DFT results

When a neutral Zn-on-Hf antisite in CaHfIrZn (F-43m) (32-atom cell, from the pure elements) is calculated with LDA (remark: doubtful: it includes the strain energy of another functional's geometry), the defect formation energy is 0.85 eV.
When Li_i^0 in boron nitride (Fmm2, #42) (24-site supercell, μ_N at the N-rich limit) is calculated with rev-vdW-DF2, the defect formation energy is 1.68 eV.
When Vac_V^0 in MoVN2 (P-3m1, #164) (36-atom supercell, referenced to the pure elements) is calculated with PET-OMAD-S (machine-learned potential), the defect formation energy is 2.94 eV.
When V_Ti^0 (site 1 of 2) in Ti2ZrHfN4 (I-4m2, #119) (32-atom supercell, referenced to the pure elements) is calculated with PBE, the defect formation energy is 2.40 eV.
When Zn_Al^0 (next to 10 Al and 2 Zn) in Al5Zn2 (C2/m, #12) (35-site supercell, μ_Zn at the Zn-rich limit) is calculated with LDA (remark: doubtful: it includes the strain energy of another functional's geometry), the defect formation energy is 0.19 eV.
When F_i^0 in 1T-SnSSe (27-atom supercell, referenced to the pure elements) is calculated with PBE+D3(BJ), the defect formation energy is -1.17 eV.
When H_i^0 in calcium diazenide (I4/mmm, #139) (24-site supercell, μ_N at the N-rich limit) is calculated with r²SCAN, the defect formation energy is 0.84 eV.
When V_W^0 in WTiSi4 (F222, #22) (36-atom supercell, referenced to the pure elements) is calculated with PBEsol (remark: doubtful: it includes the strain energy of another functional's geometry), the defect formation energy is 2.74 eV.
When V_P^0 (site 2 of 3) in B3Al3P5As (Pmm2, #25) (24-atom supercell, referenced to the pure elements) is calculated with r²SCAN (remark: doubtful: it includes the strain energy of another functional's geometry), the defect formation energy is 3.31 eV.
We ran PBEsol on V_N^0 in MoWN2 (P63/mmc, #194) (32-atom supercell, referenced to the pure elements) and found that its defect formation energy is 1.92 eV.
We ran PBEsol on a neutral Pb vacancy (6-fold site) in Rh3Pb2Se2 (R-3m) (28-atom cell, from the pure elements) and found that its defect formation energy is 1.76 eV.
When H_i^0 in SnTiCd2O6 (R3, #146) (40-atom supercell, referenced to the pure elements) is calculated with SevenNet-l3i5 (machine-learned potential), the defect formation energy is 0.14 eV.